First-principles data

- MgNi₄O₈ in R3̄m, rhombohedral: Boltzmann equation in r2SCAN+U coherence fraction κC/κL at 300 K (r2SCAN+U, BTE) 1.08 %, mean relative phonon linewidth at 300 K (BTE, r2SCAN+U) 0.64 %
- Ca₂V₃O₈ in C2/m, monoclinic: Boltzmann equation in r2SCAN+U coherence fraction κC/κL at 300 K (r2SCAN+U, BTE) 10.10 %, mean relative phonon linewidth at 300 K (BTE, r2SCAN+U) 3.50 %
- beta-FeSO₄: Boltzmann equation in r2SCAN+U coherence fraction κC/κL at 300 K (r2SCAN+U, BTE) 15.34 %, r2SCAN+U average phonon linewidth-to-frequency ratio at 300 K 3.1 %
- Egyptian blue (CaCuSi₄O₁₀): Boltzmann equation in r2SCAN+U coherence fraction κC/κL at 300 K (r2SCAN+U, BTE) 41.25 %, mean relative phonon linewidth at 300 K (BTE, r2SCAN+U) 4.80 %
- Sr₂Cu(SeO₃)₃ in P1̄, triclinic: Boltzmann equation in r2SCAN+U coherence fraction κC/κL at 300 K (r2SCAN+U, BTE) 24.71 %, r2SCAN+U average phonon linewidth-to-frequency ratio at 300 K 3.4 %
- tetragonal PbVO₃: Boltzmann equation in r2SCAN+U coherence fraction κC/κL at 300 K (r2SCAN+U, BTE) 2.00 %, r2SCAN+U average phonon linewidth-to-frequency ratio at 300 K 1.8 %
- MnSiO₃ clinopyroxene: Boltzmann equation in r2SCAN+U coherence fraction κC/κL at 300 K (r2SCAN+U, BTE) 18.00 %, r2SCAN+U average phonon linewidth-to-frequency ratio at 300 K 2.4 %
- MoP₂O₇ in C2, monoclinic: Boltzmann equation in r2SCAN+U coherence fraction κC/κL at 300 K (r2SCAN+U, BTE) 3.00 %, mean relative phonon linewidth at 300 K (BTE, r2SCAN+U) 1.70 %
- schafarzikite-type MnSb₂O₄: Boltzmann equation in r2SCAN+U coherence fraction κC/κL at 300 K (r2SCAN+U, BTE) 13.33 %, mean relative phonon linewidth at 300 K (BTE, r2SCAN+U) 2.59 %
- Ba2FeUO6 in Fm-3m: Boltzmann equation in r2SCAN+U coherence fraction κC/κL at 300 K (r2SCAN+U, BTE) 8.23 %, r2SCAN+U average phonon linewidth-to-frequency ratio at 300 K 2.5 %
- LiV₄O₅F₇ in P1, triclinic: Boltzmann equation in r2SCAN+U coherence fraction κC/κL at 300 K (r2SCAN+U, BTE) 13.69 %, mean relative phonon linewidth at 300 K (BTE, r2SCAN+U) 2.49 %
- Sr₂Pb₂CuFeO₆ in Pnc2, orthorhombic: Boltzmann equation in r2SCAN+U coherence fraction κC/κL at 300 K (r2SCAN+U, BTE) 23.61 %, r2SCAN+U average phonon linewidth-to-frequency ratio at 300 K 6.1 %